compound, space group, case, functional, remark, isotropic component of the tin-119 hyperfine tensor [MHz], axial component b of the tin-119 hyperfine tensor (A∥ = A_iso + 2b) [MHz]
rutile SnO2, P42/mnm, "Mn on Sn's site, charge +1, spin 2, about C2v symmetry, nucleus: Sn with 6 O at 2.05 to 2.11 Å, 3.7 Å from the atom with the most spin, mean of 4 alike", HSE06, the isotropic part lacks core polarization, -13.2, -0.62